DFT results

According to r2SCAN, Pr$_2$O$_2$Se (P-3m1) (300 K) has a frequency below which heat is carried in 100 nm grains (50%) of 89 cm-1 and a frequency below which heat is carried in 100 nm grains (90%) of 138 cm-1.
At the r2SCAN and r2SCAN+rVV10 level, strontium gallium aluminum telluride (SrGaAlTe$_4$) (P4/nbm) shows a highest polar longitudinal frequency of 352 cm-1.
At the r2SCAN level, yttrium aluminum sulfide (YAlS$_3$) (Pnma) (600 K) shows a lattice thermal conductivity within one 100 nm grain (a) of 1.4 W/(m K), a lattice thermal conductivity within one 100 nm grain (b) of 1.4 W/(m K) and a lattice thermal conductivity within one 100 nm grain (c) of 1.2 W/(m K).
At the HSE06 with spin–orbit coupling level, calcium cadmium phosphide (CaCd$_2$P$_2$) (P-3m1) shows a undoped conductivity over relaxation time (a, 900 K) of 0.00032 ×10¹⁸ per Ω m s and a undoped conductivity over relaxation time (c, 900 K) of 0.00020 ×10¹⁸ per Ω m s.
At the r2SCAN level, NaPF$_6$ (Fm-3m) (remark: has imaginary modes; without LO-TO splitting) shows a top optical phonon of 819 cm⁻¹.
According to r2SCAN, barium yttrium palladium oxide (BaY$_2$PdO$_5$) (P4/mbm) (300 K) has a frequency below which heat is carried (50%) of 70 cm-1 and a frequency below which heat is carried (90%) of 305 cm-1.
According to r2SCAN, Ga$_2$CuAsS$_2$ (I-4m2) has an electronic permittivity of 9.41, an ionic permittivity of 2.71, a refractive index of 3.07, a birefringence of 0.008, a reflectance below the gap of 0.258 and an electronic polarisability of 21.1 Å³ per formula unit.
According to r2SCAN with spin–orbit coupling, conduction-band electrons in Al$_4$CON$_2$ (I-42m) has a Seebeck coefficient at 900 K (doping 1e+18 per cm³) of -525 μV/K, a Seebeck coefficient at 900 K (doping 1e+19 per cm³) of -329 μV/K and a Seebeck coefficient at 900 K (doping 1e+20 per cm³) of -151 μV/K.